- ReCoP(010) surface (Pnma, #62), 5.7 Å film: PBE mean density of states in a window of roughly ±0.2 eV centred on E_F 1.144 states/eV per atom
- Ti2OSSe (P-6m2, #187), neutral sulfur vacancy (6-fold site), 30-atom cell, from the pure elements: rev-vdW-DF2 E_f 4.52 eV
- NiAs-type SnCu (P63/mmc), (10-10) surface, 10.7 Å film: PBEsol average nearest-neighbor distance ⟨d_NN⟩ 2.565 Å, film thickness (nucleus to nucleus) 9.071 Å, minimum nearest-neighbour distance 2.493 Å
- L12 ZrIr3 (Pm-3m), (111) surface, 6.9 Å film: BLYP calculated band-gap energy 0.00 eV
- TiIn(11-20) surface (P-6m2, #187), 4.6 Å film: PBE workfunction 3.90 eV
- ordered AlSe0.5S0.5, isolated sheet: HSE03 (remark: doubtful) VBM depth below vacuum 6.49 eV
- WMo3S8 (P-6m2): PBE+D3(BJ) calculated widest gap in the density of states around E_F 0.757 eV, calculated ε(lowest unoccupied) − ε(highest occupied) 0.757 eV
- chalcopyrite CuGaS2(110) surface, 11.3 Å film: r2SCAN surface energy σ 0.54 J/m^2
- chalcostibite CuSbS2(100) surface, 9.0 Å film: PBEsol VBM depth below vacuum 5.13 eV; vs lab value: CuSbS2 (Pnma): ionisation energy 4.98 eV (thermally treated, after in vacuo surface cleaning, residual Na and oxide, XPS)
- GeSb2Se4 (R3m, #160), neutral antimony-on-germanium antisite defect, 28-atom cell: r2SCAN+rVV10 calculated widest gap in the density of states around E_F 0.357 eV, calculated ε(lowest unoccupied) − ε(highest occupied) 0.000 eV
- Ti4C3N (Pm-3m, #221), vanadium-for-titanium substitution (next to 4 C and 2 N), 1 in 16: LDA mean density of states in a window of roughly ±0.4 eV centred on E_F 0.274 states/eV per atom
- WMoO6 (Pm), sheet, 1 layer: r2SCAN+rVV10 (remark: doubtful) E_vac − E_CBM 7.66 eV